{"formula": "Ru adatom on a free-standing 1T-TiS₂ monolayer with a nearest-neighbour S divacancy across the layer, one vacancy in the top and one in the bottom face", "case": "at the first-order saddle point of the penetration path", "xc": "r²SCAN+rVV10", "remark": "the spin state depends on the k-mesh", "Hirshfeld moment on Ru [μ_B]": 0.05, "M_tot [μ_B]": 1.08}
{"formula": "single Ru atom on free-standing graphene with a six-atom vacancy (one ring removed) whose 6 edge atoms are substituted by N", "case": "at its most stable site", "xc": "r²SCAN+rVV10", "remark": "the spin state depends on the k-mesh", "Hirshfeld moment on Ru [μ_B]": 1.37, "M_tot [μ_B]": 1.98}